Simulation summary

Compound	Symmetry	Case	Theory	Remark	Result
Ca<sub>7</sub>Ta<sub>16</sub>PoO<sub>48</sub>	No. 42	-	r2SCANh	-	V/N 13.0 Å³ per atom
ZnGa<sub>2</sub>AlGeN<sub>5</sub>	No. 1	-	DFT-r2SCAN	-	bulk elastic modulus 194 GPa
LiNd<sub>5</sub>S<sub>8</sub>	No. 82	-	DFT-r2SCAN	4f levels left out	calculated energy gap 2.21 eV
Ru3Ga2As5	I-43m	-	r2SCAN+rVV10	-	E<sub>f</sub> -0.33 eV per atom
Bi<sub>8</sub>In<sub>3</sub>RuTa<sub>3</sub>WO<sub>28</sub>	No. 1	(112) facet	DFT-r2SCAN	may be polar	surface energy per unit area 0.86 J/m2
CoRh<sub>3</sub>	No. 194	(10-10) facet	DFT-r2SCAN	-	work function φ 4.82 eV
AgVO<sub>4</sub>	No. 15	-	r2SCAN+U	-	bulk elastic modulus 13 GPa
SrLaScGeO<sub>6</sub>	No. 146	-	DFT-r2SCAN	-	mass per unit volume 6.02 g/cm³; ΔE vs. competing phases 15 meV/atom; atomization energy per atom 6.25 eV per atom